Simulation summary

Q: What does r2SCAN+rVV10 give for one NH3 molecule in Si₄O₅N₂ in the amorphous state (at one cell's bottleneck, in a ring of 8 Si, 3 N and 5 O atoms, centred 2.03 Å from the nearest atom of the undisturbed glass, closest contact H to O 1.94 Å, at the transition state) (remark: a learned potential made the glass; a lower path may be missing)?
A: The rigid-host harmonic frequency ω of guest mode 7 (in descending order of frequency) is 740 cm⁻¹, the rigid-host harmonic frequency ω of guest mode 8 (in descending order of frequency) is 460 cm⁻¹, the rigid-host harmonic frequency ω of guest mode 9 (in descending order of frequency) is 400 cm⁻¹, the rigid-host harmonic frequency ω of guest mode 10 (in descending order of frequency) is 310 cm⁻¹ and the rigid-host harmonic frequency ω of guest mode 11 (in descending order of frequency) is 220 cm⁻¹.